Calculated properties

At the PBEsol level, KTl2InF4 (space group Pm) shows a lowest zone-center optical phonon frequency (negative if imaginary) of -90.75 cm-1, a ⟨ε∞⟩ of 4.360 and a static refractive index n(0) averaged over directions of 2.088.